DFT results

TPSSh run on Li2HfWO6 (space group R-3) finished: calculated smallest direct gap = 3.966 eV
PBE0-1/3 run on CuAgHgSnS₄ (space group #82) finished: atomic volume = 23.0 Å³/atom
PBEsol run on infinite-layer SrCuO₂, +0.75% axial strain in the [100] direction finished: average DOS within approximately ±0.2 eV of the Fermi level = 0.177 states/eV per atom, Fermi-surface average of vF = 6.785 10⁵ m/s, strain energy Es = 0.466 meV/atom, uniaxial tensile stress (negative in compression) = 1.523 GPa
PBEsol run on Gd₂MnCo₂ (space group #71) (remark: not the ground state) finished: theoretical density = 9.445 g/cm3, avg. NN distance rNN = 2.556 Å, lattice parameter along the a axis = 3.895 Å, b-axis length = 5.215 Å, cell parameter along the c axis = 8.436 Å, average distance from the Gd site to its 15 nearest neighbors = 3.110 Å